According to r²SCAN ΔSCF on r²SCAN+rVV10 geometries, an F atom (bonded to C; F-C 1.30 Å; one of 2 alike) of intact adsorbed hexafluorobutadiene on clean β-Si3N4(0001) surface (adsorbed at a surface density of 0.67 × 10¹⁴ per cm²) (remark: not checked against measurements; the surface is metastable, as it has a lower form; at best metastable, as a reacted form is lower) has an initial-state part of the F 1s shift (relative to F bonded to C in gaseous C4F6, F-C 1.31 Å) of 1.18 eV.
At the r²SCAN ΔSCF on r²SCAN+rVV10 geometries level, an F atom (in a molecule with no bond to the surface; bonded to Xe; accepting an H bond from O; one of 2 alike) of intact adsorbed XeF2 on amorphous InGaZnO4 with 6.9 OH groups/nm² (adsorbed at a surface density of 0.86 × 10¹⁴ per cm²) (remark: not checked against measurements; one small patch, and a learned potential made the glass; the surface is metastable, as it has a lower form; at best metastable, as a reacted form is lower) shows an initial-state part of the F 1s shift (relative to F bonded to Xe in gaseous XeF2) of 0.53 eV.